Relaxed structures from a DFT study of these cases:
- a Ga dangling bond (backed by three N) with Ge in place of the Ga near the interface of HfO2 on GaN(0001)
- a Ga dangling bond (backed by three N) near the interface of HfO2 on GaN(0001)

They can include metastable forms and reference structures, such as a clean host or a free molecule. Learned potentials proposed many of the starting structures, and made any amorphous part.

A periodic cell (Ga74GeH3Hf36N75O73), relaxed in r2SCAN:
262
Lattice="11.4785 0 0 -0.4415 11.47 0 0.3635 -0.1144 23.3649" pbc="T T T"
N 6.72 0.416 0.076
N 8.951 2.6 0.074
N 5.78 3.373 0.077
N 2.568 3.973 0.108
N 10.981 4.723 0.141
N 4.896 6.375 0.108
N 1.837 7.023 0.129
N 10.253 7.871 0.092
N 0.999 10.249 0.106
N 0.572 1.586 0.175
N 7.002 8.632 0.2
N 4.167 9.343 0.207
N 8.013 5.634 0.265
N 9.331 10.924 0.321
N 3.671 0.974 0.366
Ga 4.373 4.565 0.717
Ga 0.558 8.426 0.698
Ga 8.818 9.075 0.718
Ga 8.485 0.843 0.778
Ga 10.735 2.91 0.811
Ga 7.548 3.785 0.777
Ga 1.263 5.261 0.795
Ga 9.839 6.106 0.821
Ga 5.841 10.075 0.838
Ga 2.801 10.59 0.763
Ga 5.396 1.623 0.869
Ga 2.248 2.198 0.892
Ga 6.632 6.856 0.938
Ga 3.558 7.602 0.88
Ga -0.335 11.383 0.981
N 8.47 0.76 2.747
N 4.445 4.571 2.717
N 0.515 8.39 2.702
N 8.884 9.132 2.719
N 5.382 1.537 2.802
N 2.27 2.254 2.829
N 10.679 3 2.784
N 7.577 3.812 2.751
N 1.358 5.315 2.759
N 9.779 6.098 2.776
N 6.666 6.852 2.843
N 3.579 7.617 2.811
N 5.827 9.972 2.793
N 2.731 10.663 2.757
N -0.373 11.411 2.878
Ga 6.715 0.269 3.427
Ga 3.611 0.975 3.405
Ga 8.904 2.532 3.407
Ga 5.798 3.332 3.393
Ga 2.697 4.056 3.401
Ga 11.086 4.798 3.41
Ga 8.022 5.585 3.427
Ga 4.889 6.331 3.426
Ga 1.798 7.102 3.397
Ga 10.226 7.892 3.379
Ga 7.132 8.662 3.407
Ga 4.059 9.414 3.402
Ga 0.983 10.136 3.424
Ga 9.31 10.909 3.407
Ga 0.505 1.745 3.461
N 5.806 3.307 5.35
N 6.704 0.235 5.371
N 3.603 0.986 5.358
N 0.498 1.757 5.403
N 8.901 2.523 5.373
N 2.706 4.061 5.363
N 11.091 4.814 5.376
N 8.013 5.59 5.38
N 4.911 6.351 5.374
N 1.813 7.109 5.363
N 10.217 7.882 5.351
N 7.132 8.644 5.365
N 4.049 9.4 5.362
N 0.954 10.155 5.38
N 9.326 10.923 5.363
Ga 8.465 0.733 6.016
Ga 5.374 1.508 5.97
Ga 2.276 2.264 5.983
Ga 10.66 3.038 6.034
Ga 7.576 3.801 5.996
Ga 4.476 4.569 5.992
Ga 1.377 5.328 6.009
Ga 9.781 6.103 6.012
Ga 6.68 6.868 6.009
Ga 3.581 7.624 6
Ga 0.493 8.378 6.02
Ga 8.893 9.146 6.017
Ga 5.811 9.916 6.002
Ga 2.723 10.67 5.997
Ga 11.094 11.432 6
N 5.383 1.49 7.912
N 2.277 2.265 7.93
N 7.585 3.793 7.95
N 4.487 4.569 7.936
N 2.717 10.672 7.947
N 11.532 -0.022 7.955
N 8.468 0.716 7.971
N 10.669 3.044 8.01
N 1.378 5.33 7.979
N 9.774 6.103 7.979
N 6.676 6.873 7.972
N 3.576 7.623 7.965
N 0.48 8.379 7.982
N 8.891 9.152 7.971
N 5.806 9.906 7.954
Ga 3.618 0.997 8.539
Ga 5.805 3.271 8.535
Ga 2.727 4.045 8.549
Ga 6.69 0.212 8.589
Ga 0.529 1.745 8.599
Ga 8.891 2.497 8.587
Ga 11.091 4.846 8.642
Ga 8 5.59 8.586
Ga 4.905 6.354 8.597
Ga 1.814 7.118 8.612
Ga 7.136 8.662 8.643
Ga 4.046 9.405 8.597
Ga 0.94 10.179 8.568
Ga 9.349 10.913 8.649
Ga 10.184 7.886 8.655
N 6.697 0.199 10.537
N 3.641 1.004 10.464
N 5.811 3.252 10.461
N 2.761 4.034 10.488
N 7.975 5.581 10.537
N 0.934 10.193 10.505
N 0.559 1.758 10.577
N 8.891 2.472 10.56
N 4.878 6.356 10.566
N 1.788 7.116 10.599
N 10.154 7.9 10.619
N 7.147 8.683 10.599
N 4.033 9.412 10.554
N 9.367 10.898 10.617
N 11.098 4.858 10.658
Ga 2.367 2.262 11.132
Ga 10.669 3.026 11.08
Ga 7.546 3.776 11.055
Ga 4.526 4.527 11.125
Ga 1.464 5.275 11.143
Ga 6.669 6.894 11.147
Ga 0.454 8.448 11.127
Ga 2.707 10.713 11.086
Ga 8.44 0.657 11.176
Ga 5.393 1.49 11.164
Ga 3.561 7.654 11.196
Ga 11.573 -0.03 11.261
Ga 9.692 6.12 11.304
Ga 5.774 9.937 11.277
Ge 8.871 9.155 11.598
O 10.593 2.802 12.933
O 7.509 3.668 12.923
O 4.812 4.224 12.949
O 2.499 11.027 12.868
O 5.365 1.284 12.967
O 2.506 2.387 13.026
O 2.068 5.263 12.952
O 6.409 6.897 12.989
O 0.62 8.627 13.001
O 0.327 0.081 13.133
O 8.303 0.605 13.103
O 9.238 6.228 13.08
O 3.386 7.868 13.082
O 5.625 9.927 13.135
Hf 8.811 2.466 13.909
Hf 1.534 7.044 13.89
Hf 0.696 1.933 13.989
Hf 6.455 5.102 14.091
Hf 3.917 0.828 14.168
Hf 5.138 8.039 14.184
Hf 3.357 4.346 14.345
Hf 1.229 10.197 14.341
O 4.71 6.033 14.618
Hf 6.88 11.084 14.642
O 11.438 5.981 14.681
Hf 9.431 6.185 15.019
O 6.827 9.002 14.966
O 8.944 4.104 15.06
O 1.875 0.808 15.16
O 1.486 3.413 15.202
O 3.083 10.448 15.17
O 10.46 1.842 15.37
O 2.419 5.916 15.428
O 5.562 0.394 15.548
O 7.75 1.703 15.525
O 3.979 2.537 15.458
O 1.456 8.277 15.479
O 7.434 6.328 15.58
O 6.036 4.096 15.778
O 11.328 10.161 15.804
O 8.551 10.724 15.87
O 4.3 8.38 16.114
O 9.698 7.94 16.231
Hf 0.698 4.949 16.329
Hf 10.714 0.18 16.676
Hf 6.007 2.226 16.702
Hf 7.836 8.838 16.652
Hf 9.367 3.138 16.912
O 9.986 5.259 16.858
Hf 4.193 10.393 16.856
Hf 2.52 2.215 17.045
Hf 2.988 7.13 17.001
O 6.243 10.175 17.12
Hf 0 8.591 17.185
O 4.657 5.858 17.307
O 2.43 4.351 17.366
Hf 6.682 5.462 17.423
O 0.722 6.595 17.517
O 0.846 1.2 17.554
O 7.538 3.45 17.593
O 11.389 3.599 17.609
O 3.552 0.517 17.709
O 6.896 7.509 17.91
O 2.064 8.909 17.859
O 9.8 1.432 18.045
O 4.429 2.833 18.103
O 10.648 10.207 18.2
O 6.121 0.923 18.349
O 8.208 9.581 18.66
Hf 3.829 4.735 18.802
O 8.424 5.804 18.811
O 4.437 9.831 18.844
Hf 10.4 5.627 18.86
O 3.076 6.727 19.066
O 10.427 7.659 19.118
Hf 11.53 2.262 19.196
Hf 6.389 10.573 19.154
O 2.136 2.717 19.323
O 5.869 4.855 19.253
Hf 4.324 1.152 19.624
O 10.065 3.722 19.631
Hf 7.925 7.594 19.711
Hf 2.86 8.933 19.712
Hf 9.651 10.486 19.952
O 11.404 0.573 20.323
O 8.363 0.174 20.429
O 6.449 8.927 20.437
O 2.355 10.728 20.352
O 5.711 0.059 20.738
O 5.542 2.511 20.694
O 1.361 5.123 20.718
O 1.352 7.9 20.836
O 3.901 4.707 20.957
O 9.043 8.755 21.004
O 10.064 5.904 21.067
O 4.005 7.924 21.121
Hf 6.153 4.416 21.165
O 6.901 6.464 21.173
O 11.175 9.868 21.24
O 2.958 1.492 21.335
O 11.671 2.864 21.288
O 7.929 3.422 21.267
Hf 10.843 7.838 21.298
Hf 2.137 3.349 21.434
Hf 2.635 6.443 21.418
Hf 7.09 1.339 21.494
Hf 1.449 -0.053 21.618
Hf 9.984 3.929 21.667
Hf 5.787 8.027 22.054
H 8.274 5.758 22.638
H 3.989 0.963 22.712
H 9.795 10.813 22.674

A periodic cell (Ga74GeH3Hf36N75O73, charge +2), relaxed in r2SCAN:
262
Lattice="11.4785 0 0 -0.4415 11.47 0 0.3635 -0.1144 23.3649" pbc="T T T"
N 6.719 0.42 0.081
N 8.947 2.602 0.074
N 5.776 3.379 0.078
N 2.564 3.977 0.112
N 10.978 4.727 0.141
N 4.894 6.378 0.113
N 1.835 7.028 0.134
N 10.253 7.875 0.096
N 0.999 10.253 0.112
N 0.57 1.588 0.172
N 7.003 8.636 0.21
N 4.168 9.346 0.214
N 8.012 5.638 0.268
N 9.33 10.925 0.329
N 3.669 0.977 0.365
Ga 4.368 4.569 0.716
Ga 0.558 8.431 0.696
Ga 8.818 9.077 0.716
Ga 8.484 0.846 0.776
Ga 10.732 2.912 0.802
Ga 7.546 3.788 0.773
Ga 1.26 5.265 0.792
Ga 9.837 6.11 0.818
Ga 5.843 10.08 0.839
Ga 2.802 10.594 0.759
Ga 5.394 1.627 0.865
Ga 2.245 2.2 0.888
Ga 6.63 6.859 0.939
Ga 3.556 7.604 0.88
Ga -0.337 11.387 0.981
N 4.443 4.571 2.719
N 0.514 8.39 2.709
N 8.883 9.133 2.732
N 8.468 0.761 2.753
N 5.379 1.539 2.802
N 2.268 2.255 2.828
N 10.677 3.001 2.781
N 7.575 3.813 2.751
N 1.357 5.315 2.759
N 9.778 6.1 2.781
N 3.578 7.617 2.813
N 5.826 9.973 2.801
N 2.731 10.665 2.758
N 6.664 6.853 2.85
N -0.375 11.414 2.884
Ga 6.71 0.273 3.416
Ga 3.609 0.977 3.397
Ga 8.903 2.535 3.396
Ga 5.796 3.333 3.386
Ga 2.695 4.056 3.393
Ga 11.086 4.796 3.397
Ga 8.02 5.583 3.415
Ga 4.885 6.329 3.417
Ga 1.799 7.099 3.387
Ga 10.227 7.891 3.37
Ga 7.129 8.662 3.4
Ga 4.055 9.414 3.392
Ga 0.985 10.139 3.411
Ga 9.308 10.912 3.399
Ga 0.504 1.749 3.45
N 6.699 0.237 5.371
N 3.601 0.986 5.358
N 0.497 1.759 5.401
N 8.9 2.525 5.373
N 5.804 3.306 5.351
N 2.704 4.059 5.362
N 11.093 4.808 5.373
N 8.011 5.584 5.379
N 4.908 6.347 5.373
N 1.817 7.103 5.362
N 10.218 7.878 5.367
N 7.128 8.641 5.382
N 4.044 9.398 5.361
N 0.956 10.156 5.378
N 9.324 10.923 5.378
Ga 8.453 0.743 5.99
Ga 5.367 1.511 5.962
Ga 2.276 2.266 5.973
Ga 10.659 3.036 6.024
Ga 7.571 3.796 5.988
Ga 4.471 4.565 5.983
Ga 1.377 5.323 5.999
Ga 9.78 6.085 5.984
Ga 6.673 6.851 5.984
Ga 3.583 7.621 5.989
Ga 0.51 8.377 5.99
Ga 8.891 9.143 5.984
Ga 5.798 9.923 5.977
Ga 2.725 10.673 5.985
Ga 11.104 11.437 5.971
N 5.381 1.488 7.912
N 2.275 2.264 7.927
N 4.484 4.564 7.934
N 2.716 10.671 7.943
N 11.54 -0.019 7.951
N 8.453 0.724 7.967
N 10.665 3.039 8.012
N 7.582 3.79 7.952
N 1.376 5.325 7.979
N 9.774 6.08 7.973
N 6.671 6.851 7.972
N 3.58 7.619 7.964
N 0.503 8.379 7.97
N 8.889 9.147 8.018
N 5.791 9.912 7.951
Ga 3.613 0.998 8.531
Ga 5.799 3.27 8.532
Ga 2.726 4.039 8.547
Ga 10.234 7.844 8.528
Ga 7.08 8.637 8.527
Ga 9.354 10.963 8.532
Ga 6.677 0.218 8.588
Ga 0.535 1.755 8.594
Ga 8.888 2.504 8.586
Ga 11.1 4.83 8.64
Ga 8.001 5.574 8.584
Ga 4.891 6.338 8.595
Ga 1.829 7.103 8.605
Ga 4.029 9.401 8.594
Ga 0.949 10.181 8.556
N 6.689 0.194 10.539
N 3.63 1.003 10.455
N 5.807 3.253 10.46
N 2.756 4.03 10.487
N 7.986 5.569 10.542
N 0.931 10.194 10.494
N 0.545 1.748 10.572
N 8.89 2.447 10.562
N 4.881 6.356 10.566
N 1.787 7.111 10.593
N 10.174 7.891 10.601
N 7.144 8.673 10.614
N 4.036 9.404 10.554
N 11.093 4.86 10.667
N 9.352 10.883 10.652
Ge 8.88 9.137 10.832
Ga 2.362 2.261 11.14
Ga 10.664 3.018 11.095
Ga 7.539 3.754 11.068
Ga 4.517 4.519 11.143
Ga 0.516 8.459 11.145
Ga 2.713 10.719 11.093
Ga 8.387 0.684 11.237
Ga 5.37 1.503 11.163
Ga 1.469 5.268 11.161
Ga 6.66 6.828 11.18
Ga 3.564 7.647 11.216
Ga 11.632 -0.02 11.298
Ga 9.686 6.064 11.346
Ga 5.716 9.988 11.326
O 10.581 2.793 12.935
O 7.529 3.669 12.926
O 2.475 11.025 12.864
O 5.342 1.275 12.955
O 2.488 2.378 13.022
O 4.815 4.22 12.958
O 2.078 5.267 12.952
O 6.426 6.892 12.994
O 0.588 8.619 12.999
O 0.291 0.072 13.144
O 8.307 0.575 13.134
O 9.255 6.356 13.085
O 3.386 7.868 13.085
O 5.624 9.914 13.151
Hf 1.526 7.039 13.905
Hf 0.687 1.944 14.016
Hf 8.814 2.458 13.952
Hf 6.464 5.089 14.121
Hf 3.901 0.837 14.177
Hf 5.141 8.036 14.209
Hf 3.365 4.35 14.369
Hf 1.226 10.192 14.366
O 4.722 6.037 14.621
O 11.436 5.967 14.675
Hf 6.877 11.091 14.746
Hf 9.438 6.2 15.046
O 6.864 8.993 14.952
O 8.922 4.117 15.065
O 1.857 0.795 15.155
O 1.483 3.423 15.195
O 3.082 10.455 15.166
O 10.454 1.857 15.381
O 2.426 5.925 15.425
O 3.956 2.544 15.462
O 1.458 8.288 15.473
O 5.537 0.424 15.559
O 7.75 1.693 15.554
O 7.436 6.333 15.59
O 6.02 4.094 15.788
O 11.324 10.157 15.817
O 8.57 10.721 15.886
O 4.306 8.388 16.11
O 9.703 7.938 16.24
Hf 0.703 4.952 16.339
Hf 10.729 0.184 16.701
Hf 5.993 2.234 16.737
Hf 7.842 8.822 16.666
Hf 9.367 3.148 16.943
O 10.001 5.264 16.861
Hf 4.183 10.403 16.863
Hf 2.992 7.133 17.013
Hf 2.521 2.228 17.078
O 6.254 10.213 17.068
Hf 0.012 8.597 17.215
O 4.657 5.866 17.312
O 2.442 4.364 17.36
Hf 6.676 5.473 17.445
O 0.745 6.607 17.506
O 0.85 1.201 17.565
O 7.531 3.463 17.603
O 11.402 3.598 17.611
O 3.553 0.524 17.722
O 6.877 7.523 17.92
O 2.077 8.924 17.857
O 9.799 1.442 18.054
O 4.429 2.839 18.115
O 10.649 10.218 18.212
O 6.125 0.926 18.359
O 8.205 9.585 18.657
Hf 3.827 4.744 18.815
O 8.43 5.831 18.802
O 4.458 9.819 18.83
Hf 10.405 5.644 18.871
O 3.077 6.735 19.071
O 10.477 7.675 19.112
Hf 6.394 10.581 19.148
Hf 11.527 2.271 19.208
O 2.131 2.735 19.319
O 5.866 4.864 19.264
O 10.054 3.731 19.619
Hf 4.319 1.148 19.652
Hf 7.907 7.602 19.73
Hf 2.872 8.942 19.718
Hf 9.65 10.494 19.962
O 11.41 0.578 20.328
O 8.362 0.175 20.427
O 6.45 8.943 20.448
O 2.379 10.744 20.358
O 5.716 0.055 20.739
O 5.54 2.51 20.704
O 1.357 5.139 20.719
O 1.364 7.92 20.842
O 3.896 4.711 20.965
O 9.05 8.752 20.996
O 10.061 5.915 21.058
O 4.009 7.931 21.123
Hf 6.147 4.417 21.18
O 6.896 6.47 21.18
O 11.174 9.877 21.249
O 2.952 1.509 21.335
O 11.662 2.878 21.286
O 7.926 3.427 21.269
Hf 10.855 7.846 21.299
Hf 2.131 3.365 21.441
Hf 2.636 6.454 21.423
Hf 7.093 1.34 21.495
Hf 1.453 -0.049 21.621
Hf 9.975 3.938 21.662
Hf 5.784 8.037 22.062
H 8.269 5.766 22.642
H 3.99 0.968 22.711
H 9.8 10.814 22.683

A periodic cell (Ga74GeH3Hf36N75O73, charge +4), relaxed in r2SCAN:
262
Lattice="11.4785 0 0 -0.4415 11.47 0 0.3635 -0.1144 23.3649" pbc="T T T"
N 6.725 0.417 0.097
N 8.941 2.593 0.094
N 5.78 3.365 0.111
N 2.573 3.972 0.136
N 4.898 6.364 0.117
N 1.849 7.029 0.145
N 10.261 7.87 0.095
N 1.012 10.256 0.113
N 0.574 1.577 0.176
N 10.982 4.719 0.181
N 7.001 8.622 0.204
N 4.178 9.335 0.223
N 3.667 0.973 0.344
N 8.022 5.626 0.269
N 9.328 10.915 0.332
Ga 4.367 4.562 0.731
Ga 0.56 8.431 0.698
Ga 8.823 9.067 0.722
Ga 8.487 0.841 0.797
Ga 10.72 2.907 0.826
Ga 7.546 3.78 0.796
Ga 1.268 5.27 0.805
Ga 9.841 6.119 0.833
Ga 5.858 10.086 0.831
Ga 2.8 10.594 0.773
Ga 5.392 1.618 0.882
Ga 2.251 2.204 0.891
Ga 6.633 6.849 0.937
Ga 3.56 7.592 0.884
Ga -0.341 11.368 0.978
N 4.463 4.551 2.73
N 0.536 8.375 2.708
N 8.901 9.113 2.727
N 8.486 0.741 2.765
N 5.397 1.515 2.814
N 2.285 2.23 2.83
N 10.695 2.973 2.799
N 7.596 3.79 2.77
N 1.379 5.297 2.766
N 9.796 6.081 2.787
N 6.686 6.831 2.845
N 3.605 7.599 2.811
N 5.85 9.956 2.788
N 2.757 10.648 2.761
N -0.359 11.394 2.873
Ga 6.736 0.245 3.445
Ga 3.633 0.954 3.421
Ga 8.923 2.507 3.433
Ga 5.821 3.308 3.412
Ga 2.717 4.028 3.412
Ga 11.109 4.771 3.413
Ga 8.039 5.561 3.436
Ga 4.917 6.305 3.434
Ga 1.828 7.08 3.397
Ga 10.252 7.872 3.384
Ga 7.152 8.635 3.411
Ga 4.088 9.391 3.407
Ga 1.01 10.122 3.422
Ga 9.33 10.889 3.416
Ga 0.526 1.719 3.477
N 6.738 0.2 5.391
N 3.638 0.961 5.366
N 0.526 1.721 5.418
N 8.929 2.485 5.4
N 5.839 3.274 5.364
N 2.737 4.025 5.369
N 11.126 4.774 5.374
N 8.039 5.554 5.386
N 4.947 6.316 5.378
N 1.858 7.073 5.354
N 10.252 7.852 5.356
N 7.156 8.608 5.368
N 4.085 9.372 5.364
N 0.989 10.143 5.373
N 9.356 10.894 5.371
Ga 8.497 0.696 6.044
Ga 5.406 1.479 5.989
Ga 2.304 2.233 6.001
Ga 7.605 3.767 6.019
Ga 4.503 4.537 6.004
Ga 1.408 5.297 6.009
Ga 9.81 6.06 5.991
Ga 6.709 6.832 6.02
Ga 3.62 7.595 6.004
Ga 0.547 8.356 5.982
Ga 8.913 9.12 5.998
Ga 5.841 9.885 6.02
Ga 2.761 10.649 6
Ga 11.116 11.4 6.017
Ga 10.689 3.006 6.051
N 5.434 1.447 7.927
N 2.312 2.217 7.944
N 4.526 4.524 7.946
N 0.571 8.356 7.927
N 2.774 10.641 7.943
N 8.521 0.651 8.015
N 10.706 3.001 8.028
N 7.629 3.747 7.976
N 1.419 5.29 7.976
N 9.818 6.05 7.953
N 6.721 6.821 7.994
N 3.635 7.581 7.962
N 8.921 9.104 7.961
N 5.857 9.856 7.979
N 11.111 11.398 7.987
Ga 10.281 7.846 8.485
Ga 6.731 0.167 8.617
Ga 3.667 0.961 8.557
Ga 0.565 1.7 8.619
Ga 8.934 2.442 8.61
Ga 5.843 3.227 8.555
Ga 2.764 3.998 8.556
Ga 11.136 4.804 8.63
Ga 8.054 5.543 8.592
Ga 4.945 6.301 8.615
Ga 1.876 7.076 8.59
Ga 7.176 8.599 8.631
Ga 4.088 9.362 8.605
Ga 1.003 10.152 8.553
Ga 9.386 10.833 8.669
N 10.318 7.872 10.408
N 3.697 0.976 10.479
N 5.854 3.209 10.481
N 2.787 3.986 10.489
N 1.009 10.185 10.48
N 6.749 0.14 10.56
N 0.572 1.697 10.593
N 8.935 2.376 10.582
N 8.06 5.535 10.568
N 4.928 6.3 10.584
N 1.856 7.078 10.571
N 4.095 9.364 10.559
N 11.127 4.838 10.672
N 7.233 8.587 10.66
N 9.392 10.678 10.803
Ga 2.395 2.214 11.143
Ga 10.698 2.989 11.085
Ga 7.596 3.714 11.052
Ga 4.548 4.466 11.147
Ga 1.506 5.245 11.132
Ga 0.581 8.439 11.068
Ga 2.776 10.686 11.103
Ga 8.476 0.567 11.248
Ga 5.444 1.447 11.198
Ga 9.779 6.17 11.197
Ga 6.702 6.783 11.211
Ga 3.617 7.609 11.21
Ge 8.99 8.813 11.305
Ga 5.808 9.903 11.305
Ga 11.2 11.373 11.305
O 9.203 7.442 12.66
O 10.593 2.823 12.928
O 7.531 3.72 12.91
O 2.054 5.279 12.93
O 0.627 8.672 12.931
O 2.49 11.048 12.863
O 5.431 1.222 13.005
O 2.501 2.376 13.028
O 4.779 4.162 12.977
O 6.438 6.804 13.038
O 8.33 0.587 13.147
O 3.404 7.859 13.081
O 5.659 9.881 13.139
O 0.312 0.063 13.158
Hf 1.509 7.081 13.837
Hf 8.818 2.489 13.91
Hf 0.68 1.936 13.982
Hf 6.366 5.015 14.138
Hf 3.915 0.84 14.17
Hf 5.146 8.001 14.221
Hf 3.28 4.35 14.348
Hf 1.213 10.215 14.343
O 11.299 6.032 14.504
O 4.647 6.005 14.629
Hf 6.831 11.115 14.666
O 8.944 4.204 14.974
O 6.818 9.029 14.99
O 1.404 3.461 15.143
Hf 9.365 6.363 15.062
O 1.866 0.845 15.182
O 3.067 10.476 15.167
O 10.428 1.88 15.35
O 3.945 2.55 15.435
O 2.326 5.958 15.379
O 1.393 8.318 15.425
O 7.732 1.789 15.536
O 5.541 0.416 15.594
O 7.383 6.33 15.55
O 11.309 10.218 15.809
O 5.973 4.107 15.86
O 8.509 10.792 15.894
O 4.267 8.372 16.104
Hf 0.607 5.003 16.24
O 9.661 8.017 16.211
Hf 10.681 0.233 16.684
Hf 7.797 8.918 16.703
Hf 5.99 2.232 16.76
O 9.921 5.434 16.767
Hf 9.299 3.18 16.861
Hf 4.146 10.38 16.87
Hf 2.52 2.214 16.995
Hf 2.943 7.103 17
O 6.201 10.198 17.149
Hf 0.017 8.652 17.181
O 2.382 4.352 17.26
O 4.587 5.877 17.331
O 0.719 6.637 17.43
O 0.801 1.332 17.546
Hf 6.618 5.492 17.452
O 7.516 3.49 17.613
O 11.236 3.766 17.624
O 3.515 0.511 17.73
O 2.083 8.937 17.831
O 6.885 7.534 17.916
O 9.758 1.519 18.013
O 4.35 2.805 18.124
O 10.637 10.256 18.195
O 6.132 0.963 18.401
O 8.204 9.618 18.679
Hf 3.727 4.69 18.794
Hf 10.343 5.635 18.831
O 8.383 5.808 18.791
O 4.421 9.903 18.882
O 2.975 6.7 19.089
O 10.458 7.67 19.091
Hf 11.486 2.351 19.196
O 5.79 4.838 19.246
Hf 6.391 10.601 19.182
O 1.999 3.013 19.363
Hf 4.329 1.072 19.66
O 10.036 3.773 19.686
Hf 7.924 7.601 19.728
Hf 2.851 8.951 19.711
Hf 9.653 10.526 19.958
O 11.441 0.607 20.26
O 8.375 0.21 20.441
O 6.459 8.94 20.442
O 2.385 10.757 20.37
O 5.52 2.498 20.73
O 5.732 0.051 20.787
O 3.811 4.725 20.947
O 1.2 5.22 20.936
O 1.357 7.984 20.856
O 9.052 8.772 20.992
Hf 6.107 4.407 21.142
O 9.965 5.965 21.05
O 4.007 7.959 21.107
O 6.87 6.465 21.16
O 2.906 1.551 21.259
O 11.602 2.848 21.34
O 7.899 3.45 21.293
Hf 10.846 7.846 21.271
O 11.156 9.91 21.259
Hf 2.058 3.402 21.443
Hf 2.61 6.471 21.401
Hf 7.103 1.367 21.508
Hf 1.437 -0.015 21.586
Hf 9.952 3.984 21.686
Hf 5.781 8.021 22.028
H 8.271 5.752 22.642
H 4.002 0.962 22.691
H 9.795 10.796 22.684
